DFT results

## intermetallic MnAu6 in #123
r2SCAN results
formation energy: -0.07 eV/atom

## CsPbBO3 in #198
r2SCAN results
formation energy: -2.03 eV/atom

## intermetallic LaMg14Al in #187
r2SCAN results
formation energy: 0.03 eV/atom

## potassium lanthanum uranium selenide K3La2USe6 in #12
r²SCAN+rVV10 results
formation energy: -1.94 eV/atom

## intermetallic TiPd6Al5 in #71
r2SCAN results
formation energy: -0.83 eV/atom

## neptunium rhodium hydride NpRh3H in #221
r2SCAN results
formation energy: -0.50 eV/atom

## Ba5ScSe6 in C2/m
r²SCAN+rVV10 results
formation energy: -2.22 eV/atom

## yttrium nickel gallium germanide YNiGaGe2 in #65
r2SCAN results
formation energy: -0.60 eV/atom

## bismuth neptunium oxide BiNpO4 in #123
r2SCAN results
formation energy: -2.43 eV/atom

## intermetallic Ti6Mn5Rh in #71
r2SCAN results
formation energy: -0.27 eV/atom

## intermetallic NiAu5 in #12
r2SCAN results
formation energy: 0.06 eV/atom

## SrPt2GeSb in #11
r2SCAN results
formation energy: -0.86 eV/atom

## bismuth copper oxide BiCu2O3 in #12
r²SCAN+U results
formation energy: -0.91 eV/atom

## RuOI2 in #71
r²SCAN+rVV10 results
formation energy: -0.48 eV/atom

## calcium platinum silicide CaPtSi in #62
r2SCAN results
formation energy: -1.01 eV/atom

## Cd2SbCl in #122
r²SCAN+rVV10 results
formation energy: -0.47 eV/atom

## lithium silver fluoride LiAgF4 in #12
r2SCAN results
formation energy: -1.88 eV/atom

## C8H12FNO4S in #2
r²SCAN+rVV10 results
formation energy: -0.43 eV/atom

## hafnium nickel silicide HfNi15Si4 in #123
r2SCAN results
formation energy: -0.43 eV/atom

## Be2Te7Cl6 in #58
r²SCAN+rVV10 results
formation energy: -0.83 eV/atom

## Dy5(BO3)2F9 in #15
r2SCAN results
formation energy: -4.01 eV/atom

## erbium platinum arsenide ErPtAs in #194
r2SCAN results
formation energy: -1.37 eV/atom

## YTeSe in #71
r²SCAN+rVV10 results
formation energy: -1.67 eV/atom

## scandium gallium telluride Sc5Ga2Te in #140
r2SCAN results
formation energy: -0.73 eV/atom

## C18H30Ag6N4O18S2 in #2
r²SCAN+rVV10 results
formation energy: -0.55 eV/atom

## AlCm3S6 in Cmc21
r2SCAN results
formation energy: -2.03 eV/atom

## intermetallic Ca2LaAg6 in #191
r2SCAN results
formation energy: -0.26 eV/atom

## lithium strontium indium germanide LiSr2InGe2 in #62
r2SCAN results
formation energy: -0.65 eV/atom

## lithium gold fluoride LiAu2F8 in #12
r²SCAN+rVV10 results
formation energy: -1.50 eV/atom

## PS2F in #52
r²SCAN+rVV10 results
formation energy: -0.90 eV/atom

## La3Ni2 in C2/m
r2SCAN results
formation energy: -0.23 eV/atom

## La3InSi in Fmm2
r2SCAN results
formation energy: -0.65 eV/atom